When an O atom (in CH3AlClO3; bonded to 2 O; accepting an H bond from O) of the adsorbed product of the step O-AlMeCl* + O3 → O-AlCl(OOOMe)* (earlier: AlMe2Cl monomer binds at O-H and loses Me as CH4) on hydroxylated (0001) surface of α-Al2O3 with a bridging OH density of 15.3 nm⁻² (adsorption density 0.73 nm⁻²) is calculated with r2SCAN on r2SCAN+rVV10 geometries (remark: the product may have lower forms), the Bader charge of O (ground state) is -0.12 e.
When the reaction Cu(acac)2(g) + chd(g) → Cu(s) + Hacac(g) + C6H6(g) + CH3C(CH2)OH(g) + CH2CO(g) (Hacac: acetylacetone (enol), acac: acetylacetonate, chd: 1,3-cyclohexadiene) is calculated with rev-vdW-DF2 (remark: this method missed its lab check, putting depositions too far uphill), the electronic reaction energy is 0.45 eV, the reaction free energy with each gas at 1 bar (200 °C) is -1.26 eV, the reaction free energy with each gas at 1 bar (300 °C) is -1.58 eV and the reaction free energy with each gas at 1 bar (400 °C) is -1.89 eV.
We ran r2SCAN+rVV10 on a gain peak (mostly the antisymmetric C-H stretch of CH3 bonded to N; the lower in wavenumber of 2 such) in the infrared difference spectrum (after less before, reacting groups only, field normal to the surface, 20 cm-1 line width) of the step Al-O-H* + Hf(NMe2)4 → Al-O-Hf(NMe2)3* + HNMe2 (earlier: AlMe3 monomer binds at O-H and loses Me as CH4, then H2O replaces the grafted group's Me with OH, releasing CH4 (twice)) on α-cristobalite SiO2(101) with 4.9 single silanols per nm² (1.6 nm² cell) (remark: not checked against measurements; the product may have lower forms) and found that its infrared intensity gained (per cell, as that of one line of the same height) is 56 km/mol.
When the lutetium-fluorine pair (Lu_{Hf}–F_{O}) in monoclinic hafnium oxide (charge 0, on the O site with 3 Hf at 2.04 to 2.14 Å, atom: Lu with 6 O at 2.13 to 2.31 Å and 1 F at 2.22 Å, part of the defect) is calculated with HSE06 ΔSCF on r2SCAN geometries (remark: such values missed their lab check, which had only other elements), the core-level Lu 4d binding-energy shift (relative to Lu on Hf's site at charge -1) is 0.56 eV.
When the reaction of 1,3-cyclohexadiene (chd*) to cyclo[CH2CHCHCHCHCH]* + H* on CH2CHCHCH2-covered Ru(0001) with 2.0 CH2CHCHCH2 per nm² (1.02 nm² cell, chd: 1,3-cyclohexadiene) is calculated with harmonic transition-state theory on r2SCAN+rVV10//rev-vdW-DF2 (remark: the same calculation in rev-vdW-DF2 missed its lab check on clean surfaces' barriers; the barrier may be too high, as the path starts above the reactants' lowest state; may be too fast, as any rise to the separated fragments isn't counted), the log10 of the forward rate constant in s⁻¹ (200 °C) is 10.2, the log10 of the forward rate constant in s⁻¹ (300 °C) is 10.7 and the log10 of the forward rate constant in s⁻¹ (400 °C) is 11.1.
When a surface Ti atom (bonded to 5 O, and to Si of the adsorbate; 1.2 Å below the adsorbate-free surface's top heavy atom) beside the adsorbed product of the step Si2Cl6 → SiCl3* + SiCl3* (SiCl3 = trichlorosilyl) on bare rutile TiO2(110) (coverage 0.87 per nm²) is calculated with HSE06 ΔSCF on r2SCAN+rVV10 geometries (remark: its lab check passed, but had no case like this; its calibration, in a metal, may not carry over; the product may have lower forms; less sure for a transition metal in a compound), the core-level Ti 2p3/2 binding energy (from the vacuum level of the adsorbate-free surface, calibrated to one measured line) is 463.34 eV.
When an additional zinc atom in the amorphous MgSiO3 matrix (charge state q = +2, electron chemical potential at midgap, average over the cells' most stable sites) is calculated with r2SCAN meta-GGA (remark: not checked against measurements; a learned potential made the glass), the solution energy (against bulk Zn) is -0.22 eV and the solution energy (against a free Zn atom) is -1.70 eV.
When an O atom (bonded to 2 Ga and 1 Zn; 2.64 Å from the defect) at an O vacancy holding one H (charge +1; as H on metal; the missing O was bonded to 2 Ga and 1 Zn; nearest metals Ga at 1.7 Å, Ga at 2.2 Å, Zn at 2.7 Å, Ga at 2.9 Å and Ga at 3.5 Å) in a-In–Ga–Zn–O with cation ratio In:Ga:Zn = 1:4:1 is calculated with LAK on r2SCAN geometries (remark: such values missed their lab check; a learned potential made the glass), the quadrupole coupling C_Q of ¹⁷O is 5.06 MHz.
We ran r2SCAN+rVV10 on the band of the bend of CH bonded to two C and Ru (mixed with the bend of CH bonded to two C and two Mo; the 6th highest in wavenumber of 6 such; 4 modes per cell) at the reacting site after the step RuCp2 → Ru(C5H5)* + C5H5* on bare Mo(110) (1.1 nm² cell) (remark: such values missed their lab check in r2SCAN+rVV10; the product may have lower forms) and found that its harmonic wavenumber (intensity-weighted mean) is 784 cm-1 and its harmonic wavenumber with D in place of H is 592 cm-1.
We ran RPBE//rev-vdW-DF2 on the dissociation of adsorbed SiHCl3 into adsorbed SiHCl2 and Cl on the I-covered, Si-terminated TaSi2(10-12) surface (6.5 I nm⁻²) (1.53 nm² of surface per periodic cell) (remark: the surface itself rearranges; the layer rearranges into a higher form than its reference, and a lower one may exist; an adsorbed state may be short-lived; the search may have missed a lower arrangement of the layer) and found that its reverse activation barrier from the separately adsorbed products is 1.50 eV.
When the magnesium-boron pair (Mg_{Si}–B_{Si}) in 4H-silicon carbide (4H polytype, charge -1, spin 1, on the quasi-cubic site of Si and the quasi-cubic site of Si, about C1 symmetry, nucleus: Si with 4 C at 1.88 to 1.90 Å, 1.88 Å from the atom with the most spin) is calculated with HSE06 hybrid DFT (remark: the ground state is unsure; the isotropic part lacks core polarization), the principal ²⁹Si hyperfine value (smallest in size) is 16.2 MHz, the principal ²⁹Si hyperfine value (middle in size) is 17.1 MHz and the principal ²⁹Si hyperfine value (largest in size) is 17.6 MHz.
When an O atom (neighbours Ga at 1.85 Å (which has 4 O), Ga at 1.86 Å (4 O), Ga at 1.98 Å (4 O)) in amorphous gallium-zinc oxide (2:1 Ga:Zn) (no defects, quench #7) is calculated with HSE06 ΔSCF on r2SCAN geometries (remark: not checked against measurements; a learned potential made the glass), the core-level O 1s binding-energy shift (relative to its element's mean in the defect-free film) is 0.63 eV.
When the dissociation of SiHN(C(CH3)(NCH3))(CH3)* into Me-amd* and SiH* on Co(0001) (Me-amd: N,N'-dimethylacetamidinate) is calculated with harmonic transition-state theory on rev-vdW-DF2 (remark: this method missed its lab check on barriers), the log10 of the forward rate constant in s⁻¹ (200 °C) is 10.9, the log10 of the forward rate constant in s⁻¹ (300 °C) is 11.3, the log10 of the forward rate constant in s⁻¹ (400 °C) is 11.6 and the log10 of the backward rate constant in s⁻¹ (300 °C, per site at unit coverages) is 10.1.
We ran PBE0-D3(BJ)/SMD//B3LYP-D4 on the Ge(OH)2F-GeH3 + CH3COOOH reaction (aqueous Ge-Ge oxidation, cluster model of Ge) (3 extra explicit H2O, [etchant] = 1 M, multistep oxidation, not the lowest path found) (remark: this method missed its lab check; ωB97M-V's barriers for Ge and SiGe are far above those from measured etch rates) and found that its Gibbs energy barrier at 25 °C (largest rise from the reactants or any minimum reached first) is 88.3 kJ/mol.
When the CH3OH* → CH3O* + H* step on the (111) facet of Ir precovered with 1.9 hfac per nm² (1.61 nm² cell, hfac: hexafluoroacetylacetonate) is calculated with RPBE//rev-vdW-DF2 (remark: the barrier may be too high, as the path starts above the reactants' lowest state), the reverse activation barrier from the separately adsorbed products is 0.97 eV.
When the reaction CH3N* → CH3* + N* on Al-terminated D023-ZrAl3(110) is calculated with RPBE//rev-vdW-DF2, the activation barrier from the adsorbed reactant is 1.62 eV.